Simulation summary

With r²SCAN+rVV10, we obtain for Cl4 Mg1 Mn1 [P2/m] a Voigt–Reuss–Hill shear modulus of 13.80 GPa, a Young's modulus (Voigt–Reuss–Hill average) of 34.84 GPa, a largest atomic spin magnetic moment of 4.522 μB and a Poisson's ratio (Hill) of 0.262.
With DFT-PBEsol, we obtain for Pb5Si8C [R3m] a ΔHf of 0.44 eV per atom.
Calculations on Ba2 Sr2 Zn1 [I4/mmm] (+0.75% [100] uniaxial strain) with AM05 yield a calculated energy band gap of 0.00 eV.
Calculations on Fe5 Ta3 [Cmmm] with LDA (VWN) yield a calculated energy band gap of 0.00 eV.